DFT results

crystal; space group; system; method; mean distance to the nearest neighbour [Å]; distance between the film's outermost nuclei [Å]; shortest distance between two atoms [Å]
tetragonal CuScSe2; I-42d, no. 122; (110)-oriented surface, film thickness 6.0 Å; GGA-PBEsol; 2.377; 4.187; 2.278
hexagonal close-packed Li; -; (0001)-oriented surface, film thickness 10.2 Å; GGA-PBE; 2.964; 7.291; 2.964
rutile GeO2; -; (001)-oriented surface, film thickness 8.7 Å; GGA-PBEsol; 1.821; 7.572; 1.795
α-MoSi2; -; (110)-oriented surface, film thickness 9.0 Å; GGA-PBEsol; 2.536; 6.754; 2.506